Task: estimate the rev-vdW-DF2 result for tetragonal LaRu2Al2B (P4/mmm).
Answer: density of states within about 0.4 eV of the Fermi level 0.408 states/eV per atom

Q: What does DFT (LDA) give for In substituting for Cu in CuSnO2 (P4mm) (1 in 8)?
A: The density of states within about 0.4 eV of the Fermi level is 0.311 states/eV per atom.

Q: What does DFT-PBEsol give for a neutral silicon-site vacancy (site 5 of 6) in monoclinic GeC3Si6 (Cm) (30 atoms/cell)?
A: The density of states within about 0.4 eV of the Fermi level is 0.146 states/eV per atom.

Q: What does DFT (LDA) give for an arsenic dopant on a carbon site (next to 1 Si and 3 Ta) in hexagonal TaSiC2 (P63mc) (1/16 substitution)?
A: The density of states within about 0.4 eV of the Fermi level is 0.373 states/eV per atom.

Q: What does DFT-PBE give for Fe2PtNi (P4/mmm)?
A: The density of states within about 0.4 eV of the Fermi level is 0.763 states/eV per atom, the spin polarisation near the Fermi level is -29.01 % and the largest spin moment on one atom is 2.726 μB.

Task: estimate the DFT-PBEsol result for a lead dopant on a niobium site in orthorhombic ordered Ta0.5Nb0.5C (Pmma) (1/8 substitution).
Answer: density of states within about 0.4 eV of the Fermi level 0.406 states/eV per atom

Q: What does DFT-PBE give for a boron dopant on a phosphorus site (site 1 of 2) in hexagonal Mn2P (P-62m) (16.7% B substitution)?
A: The density of states within about 0.4 eV of the Fermi level is 0.808 states/eV per atom, the spin polarisation near the Fermi level is 25.00 %, the net spin moment of the cell is 18.85 μB and the largest spin moment on one atom is 2.444 μB.

Q: What does DFT-r2SCAN give for trigonal TiWC (P3m1)?
A: The density of states within about 0.4 eV of the Fermi level is 0.336 states/eV per atom.

Task: estimate the DFT-r2SCAN result for a neutral tin-site vacancy (site 3 of 3) in trigonal Au5CuSn6 (P-3m1) (36 atoms/cell).
Answer: density of states within about 0.4 eV of the Fermi level 0.342 states/eV per atom

Q: What does vdW-DF-cx give for orthorhombic ordered W0.75Mo0.25Si2 (Cmmm)?
A: The density of states within about 0.4 eV of the Fermi level is 0.124 states/eV per atom.

Task: estimate the DFT-PBEsol result for trigonal Ga4N3P (P3m1).
Answer: density of states within about 0.4 eV of the Fermi level 0.058 states/eV per atom

Q: What does DFT (LDA) give for TaMoSSe3 (P3m1) (remark: doubtful)?
A: The density of states within about 0.4 eV of the Fermi level is 0.373 states/eV per atom.

Task: estimate the DFT-r2SCAN result for a hafnium dopant on a tantalum site (site 2 of 2) in monoclinic ordered Ta0.6Nb0.4C (C2/m) (16.7% Hf substitution).
Answer: density of states within about 0.4 eV of the Fermi level 0.315 states/eV per atom

Task: estimate the revPBE+D3(BJ) result for güggenite (MgCu2O3).
Answer: density of states within about 0.4 eV of the Fermi level 0.372 states/eV per atom, spin polarisation near the Fermi level 6.44 % and largest spin moment on one atom 0.108 μB
Experimentally, it has an ordered moment of 0.32 μB (for Cu, very low temperature).

Task: estimate the PBE+rVV10L result for cubic NiRu3Si8 (Pm-3m).
Answer: density of states within about 0.4 eV of the Fermi level 0.461 states/eV per atom

Q: What does DFT-PBE give for L10 NiCu (P4/mmm) (remark: doubtful)?
A: The density of states within about 0.4 eV of the Fermi level is 1.099 states/eV per atom.

Task: estimate the DFT (LDA) result for a neutral aluminum-site vacancy (4-fold site) in tetragonal BaAl4 (I4/mmm) (biaxial ε_∥ = +1.5% on (001), 25 atoms/cell).
Answer: density of states within about 0.4 eV of the Fermi level 0.333 states/eV per atom

Q: What does DFT-PBEsol give for an arsenic dopant on a tin site in orthorhombic AuSn (Cmcm) (doped at 1 in 16, biaxially strained by -1.5% in the (11-20) plane)?
A: The density of states within about 0.4 eV of the Fermi level is 0.358 states/eV per atom.

Task: estimate the DFT-PBEsol result for an arsenic dopant on a selenium site in hexagonal FeSe (P63/mmc) (6.25% As substitution).
Answer: density of states within about 0.4 eV of the Fermi level 1.043 states/eV per atom, spin polarisation near the Fermi level -27.99 %, net spin moment of the cell 25.45 μB and largest spin moment on one atom 1.785 μB

Task: estimate the DFT-r2SCAN result for a copper dopant on a nickel site in cubic LiNiGa2 (Fm-3m) (1/8 substitution).
Answer: density of states within about 0.4 eV of the Fermi level 0.236 states/eV per atom

Task: estimate the DFT-PBE result for tetragonal Hf3C2N (I4/mmm).
Answer: density of states within about 0.4 eV of the Fermi level 0.199 states/eV per atom

Task: estimate the RPBE result for a neutral germanium-on-titanium antisite defect in monoclinic TiGeSi (C2/c) (36 atoms/cell).
Answer: density of states within about 0.4 eV of the Fermi level 0.424 states/eV per atom

Task: estimate the DFT-PBEsol result for trigonal Co3Cu2 (P-3m1).
Answer: density of states within about 0.4 eV of the Fermi level 0.760 states/eV per atom, spin polarisation near the Fermi level -42.62 % and largest spin moment on one atom 1.564 μB

Q: What does DFT-PBE give for tetragonal Pt2CuIn (P4/mmm)?
A: The density of states within about 0.4 eV of the Fermi level is 0.281 states/eV per atom.

Q: What does DFT-PBEsol give for SnGe7 (R3m)?
A: The density of states within about 0.4 eV of the Fermi level is 0.076 states/eV per atom.

Task: estimate the DFT-r2SCAN result for a vanadium dopant on a zirconium site in hexagonal ZrMoS4 (P-6m2) (1/4 substitution).
Answer: density of states within about 0.4 eV of the Fermi level 0.180 states/eV per atom, spin polarisation near the Fermi level 57.48 %, net spin moment of the cell 1.26 μB and largest spin moment on one atom 1.046 μB

Task: estimate the DFT-PBE result for rhombohedral Sc3BIn (R-3m) (remark: doubtful).
Answer: density of states within about 0.4 eV of the Fermi level 0.827 states/eV per atom

Task: estimate the DFT-r2SCAN result for Sn substituting for Sc (next to 4 As and 2 Se) in Sc2ZrAs2Se2 (Pmmm) (under +4.5% of biaxial strain in the (010) plane ({001} on the underlying tetragonal axes), 12.5% Sn).
Answer: density of states within about 0.4 eV of the Fermi level 0.424 states/eV per atom

Task: estimate the DFT-r2SCAN result for a mercury dopant on an indium site (next to 4 Sb) in monoclinic In2Ga4PSb5 (Pm) (1/4 substitution).
Answer: density of states within about 0.4 eV of the Fermi level 0.141 states/eV per atom

Task: estimate the DFT-PBEsol result for a neutral tin-site vacancy in hexagonal ordered Sn0.5Ge0.5 (P63mc) (36 atoms/cell).
Answer: density of states within about 0.4 eV of the Fermi level 0.246 states/eV per atom

Q: What does DFT (LDA) give for a neutral oxygen-site vacancy (next to 6 Mg) in cubic Mg3CuO4 (Pm-3m) (32 atoms/cell)?
A: The density of states within about 0.4 eV of the Fermi level is 0.253 states/eV per atom.

Q: What does DFT-r2SCAN give for an indium dopant on a silicon site (next to 1 Co and 3 Ni) in trigonal Co2NiSi6 (P-3m1) (16.7% In substitution)?
A: The density of states within about 0.4 eV of the Fermi level is 0.307 states/eV per atom.